Computed values

We ran r²SCAN on ordered In₀.₄Ga₀.₂Al₀.₄P in R3m, #160 (uniaxially strained by +1.2% along [1-100]) and found that its lowest optical phonon at the zone centre (negative if imaginary) is 44.85 cm⁻¹, its mean electronic relative permittivity is 8.631 and its long-wavelength refractive index (mean over directions) is 2.938.